Computed values

At the r²SCAN level, IrNa₄O₄ in I4/m (calculated at 300 K) shows a cubic forces at classical thermal displacements percent of harmonic of 22, a four phonon percent of heat carrying phonons scattering of 12 and a tunnelling percent of conductivity of 6.
According to r²SCAN+U, NbCrCa₂O₆ in P2₁/c has a rms displacement along one axis at 298 K (Ca) of 0.081 Å, a rms displacement along one axis at 298 K (Cr) of 0.053 Å, a rms displacement along one axis at 298 K (Nb) of 0.053 Å and a rms displacement along one axis at 298 K (O) of 0.076 Å.
At the r²SCAN+SOC level, n-type carriers in La₄N₂S₃ in C2/m shows a Seebeck coefficient at 300 K (doping 1e+18 per cm³) of -558 μV/K, a Seebeck coefficient at 300 K (doping 1e+19 per cm³) of -362 μV/K, a Seebeck coefficient at 300 K (doping 1e+20 per cm³) of -176 μV/K and a Seebeck coefficient at 300 K (doping 1e+21 per cm³) of -30 μV/K.
At the r²SCAN level, Au₂LaO₄ in C2/c (calculated at 300 K) shows a frequency below which heat is carried in 100 nm grains (50%) of 62 cm-1 and a frequency below which heat is carried in 100 nm grains (90%) of 127 cm-1.